Simulation summary

amorphous SiO$_{2}$ surface at a coverage of 4.1 OH per nm², O atom (in C2H4O; bonded to C, and to Si of the surface; accepting an H bond from O) of reacted MeCHO (inserted into a surface Si-O bond), at a coverage of 0.69/nm² by r2SCAN+rVV10 (remark: one small patch, and a learned potential made the glass; the surface is metastable, as it has a lower form; other products may be lower) → interatomic distance between bonded O and C atoms 1.43 Å, O(adsorbate)-Si(surface) bond distance 1.64 Å, H···A distance as acceptor A in O–H···A 1.82 Å, height h above the top non-H atom of the adsorbate-free slab -1.0 Å
Ir(111)-(2×2) with 0.25 ML of O in fcc sites, O atom (in C2H3O; bonded to C, and to Ir of the surface) of reacted acetic acid (split into C2H3O (on Ir and O) and OH (on Ir)), at a coverage of 0.98/nm² by r2SCAN+rVV10 (remark: other products may be lower) → interatomic distance between bonded O and C atoms 1.27 Å, O(adsorbate)-Ir(surface) bond distance 2.05 Å, height h above the top non-H atom of the adsorbate-free slab 0.8 Å